| formula | symmetry | system | theory | remark | result |
|---|---|---|---|---|---|
| (111)-oriented bixbyite In2O3 with a bare surface | - | F atom (in ClF; bonded to Cl) of reacted ClF3 (split into ClF2 (on In and O) and F (on In)), coverage 0.56 per nm² | PBEsol ΔSCF on r2SCAN+rVV10 geometries | its lab check passed, but had no case like this; other products may be lower; less sure, as electrons probably drifted into a level that the hole pulls down | F 1s core-level binding energy (CLBE, from the surface's pre-adsorption vacuum level, aligned to one measured peak) 690.49 eV |
| ordered Ga0.875Al0.125As | No. 216 | Pt_Ga center, an ordered alloy, on the 4a site with 4 As neighbours at a mean 2.46 Å | DD-RSH-CAM | - | nearest-neighbor Pt-As distance (charge state -2) 2.41 angstrom; displacement of Pt from the lattice site in charge state -2 0.11 angstrom |
| short-circuited Mo(110)/Pca2_1-Hf0.5Zr0.5O2(001)/Mo(110) heterostructure | - | 8 cation planes thick, ordered alloy, bcc Mo strained to fit the film, abrupt single-domain model, polarization counted from cubic fluorite, with 1/2 O removed and 1/2 F added for each outermost cation at its top interface, polarized toward the top interface | TASK on r2SCAN+rVV10 geometries | not checked against measurements | out-of-plane electric field in the film (negative when opposite to the polarization) 0.4 MV/cm |
| clean GaAs(110) | - | O atom (bonded to H and O) of intact adsorbed H2O2, coverage 0.74 per nm² | r2SCAN on r2SCAN+rVV10 geometries | at best metastable, as a reacted form is lower | ground-state QTAIM charge of O -0.57 e |
| AlRu | No. 221 | vacancy-assisted Cd migration, on Ru's site, paired with a vacancy of Ru | PBEsol on r2SCAN geometries | the same calculation in r2SCAN missed its lab check; an upper bound | extrinsic diffusion activation energy (fixed vacancy concentration) 2.29 eV |
| second transition state in the aqueous oxidation of the Ge-Ge bond of Ge(OGeH3)3-GeH3 (a cluster model of germanium under its native oxide) by peracetic acid | - | 3 further explicit waters, etchant at 1 mol/L, multistep oxidation; at this point: Ge-O forms, Ge-Ge breaks, O-O breaks and 2 H transfers | ωB97M-V/SMD//B3LYP-D4 | - | WBI(Ge–Ge_leaving) 0.63; intrinsic atomic orbital partial charge on the central germanium atom 1.42 e; IAO-derived partial atomic charge on the Ge being displaced 0.27 e |
| IrSi | No. 62 | Br_i center, most stable site, Br taken from HBr with release of H2 | RPBE on rescaled r2SCAN geometries | not checked against measurements; the lowest interstitial has a host atom off its site, which may take a high barrier to reach; the small cell strains the interstitial, raising its energy | heat of solution without zero-point correction 6.24 eV; heat of solution with the ZPE correction calculated in r2SCAN 6.24 eV |
| Si3H8* + Cl* → SiH3SiH2SiH2* + HCl* on Si-terminated TaSi2(10-12) with a Cl precoverage of 7.9 per nm² | - | 1.53 nm² cell | harmonic transition-state theory on RPBE//rev-vdW-DF2 | the surface itself rearranges; the layer rearranges into a lower form than its reference; an adsorbed state may be short-lived; it may split as it lands; the layer has a lower arrangement that the search missed; the barrier may be too high, as the path starts above the reactants' lowest state; the layer rearranges into a higher form than its reference, and a lower one may exist; may include a further rebuilding of the surface; may be too fast, as any rise to the separated fragments isn't counted | base-10 logarithm of the per-site forward rate constant in s⁻¹ at 200 °C and unit coverages -16.5; base-10 logarithm of the per-site forward rate constant in s⁻¹ at 300 °C and unit coverages -11.6; base-10 logarithm of the per-site forward rate constant in s⁻¹ at 400 °C and unit coverages -8.2 |
| H-covered Si0.5Ge0.5(100) surface (2×1, 1 H on each dimer atom) | - | etch step H2O2(g) → H2O (near the surface, with no covalent bond to it) + O (on a further Ge and its neighbour Si), with the surface's Ge-Si parted (the first reaction of H2O2 near the Si-Si back bond of (*GeH)(*Si)2SiH), near the site: one Si that starts bonded to Si at 2.35, Ge at 2.38, Ge at 2.40 and Ge at 2.41 Å, 1.22 nm² cell | r2SCAN+rVV10 | not checked against measurements; one random arrangement of the alloy | binding energy of the reactant to the surface (negative if bound) -0.31 eV; energy of reaction (infinitely separated reactants to product) -2.14 eV |
| beta-Ga2O3 | - | Ta_Ga center, on the Ga site with 6 O neighbours at a mean 2.00 Å, net spin 0 μB at charge +2 and 1 μB at charge +1 | DD-r2SCAN | - | mass-weighted structural difference ΔQ = (Σ mi ΔR_i²)^½ between charge states +2 and +1 1.83 amu^½ Å; largest single-atom relaxation between charge states +2 and +1 0.14 angstrom |
| single GaSe-type AlSe layer on a single HfSe2 layer in antiparallel orientation and AbC BaaB registry | - | sites lettered from the bottom, anions in capitals, strained to a common lattice | rev-vdW-DF2 with spin-orbit coupling | not checked against measurements | VBM at Γ relative to the vacuum level above -5.503 eV; projected weight of the highest-energy valence band state on layer 1 from the bottom 100 %; projected weight of the highest-energy valence band state on layer 2 from the bottom 0.00 %; M-valley conduction band edge Ec relative to the vacuum level on the upper side -5.168 eV; layer 1 contribution to the CBM (layers counted from the bottom) 100 %; layer 2 contribution to the CBM (layers counted from the bottom) 0.00 % |
| neutral aqueous hydrolysis of Si(OH)F2–OSiH3 (a cluster mimicking SiO2) at the Si–O bond | - | no further explicit waters, etchant at 1 mol/L, associative path | DLPNO-CCSD(T)/CBS//B3LYP-D4 plus ωB97M-V/SMD solvation | this method missed its lab check | Gibbs free energy of the reactant complex relative to the separated reactants at 25 °C 4.1 kJ/mol; free energy of the Si–O bond-forming transition state TS1 relative to the isolated reactants at 25 °C 36.2 kJ/mol; ΔG(separated reactants → intermediate adduct) at 25 °C 35.5 kJ/mol; free-energy change from the separated reactants to the second transition state (Si–O bond scission accompanied by hydrogen transfer) at 25 °C 131.5 kJ/mol; ΔGPC relative to isolated reactants (T = 25 °C) 24.6 kJ/mol |
| amorphous gallium zinc oxide with an atomic Ga:Zn ratio of 1:1 | - | Zn atom (bonded to 4 O; 3.77 Å from the defect) at an O vacancy (charge +2; the missing O was bonded to 2 Ga and 2 Zn; nearest metals Ga at 1.9 Å, Zn at 2.2 Å, Zn at 2.3 Å, Ga at 3.3 Å and Zn at 3.6 Å) | LAK on r2SCAN geometries | such values missed their lab check; a learned potential made the glass; includes a lasting rearrangement of the glass | nuclear quadrupole coupling constant C_Q of ⁶⁷Zn -29.5 MHz |
| W | No. 229 | randomly distributed substitutional Ru on W sites, 12.0 per 100 lattice sites | r2SCAN on PBEsol geometries | - | DOS at EF 0.66 states/(eV atom) |
| 4H-SiC | No. 186 | S_C–Va_Si pair, on the hexagonal site of C and the quasi-cubic site of Si, net spin 1 μB at charge -1 and 0 μB at charge -2 | HISS | such values missed their lab check | full width at half maximum of the emission band at 0 K for electron capture at charge -1 0.45 eV; 0 K emission peak width (FWHM) for capture of a VBM hole by the -2 charge state 0.45 eV |
| amorphous indium gallium oxide with an atomic In:Ga ratio of 2:1 | - | O atom (bonded to 2 In and 1 Ga; 3.59 Å from the defect) at an O vacancy (charge 0; the missing O was bonded to 4 In; nearest metals In at 1.8 Å, In at 2.1 Å, In at 2.3 Å, In at 2.7 Å and Ga at 3.7 Å) | LAK on r2SCAN geometries | such values missed their lab check; a learned potential made the glass | ¹⁷O QCC (C_Q) 4.93 MHz |